First-principles data

crystal & space group & theory & excess enthalpy over a mechanical mixture of Pmn21 BeZnTe$_2$ and Pmn21 BeZnS$_2$ [meV per atom] \\
\hline
Be$_2$Zn$_2$Te$_3$S & Pm & r²SCAN+SOC & 60.28 \\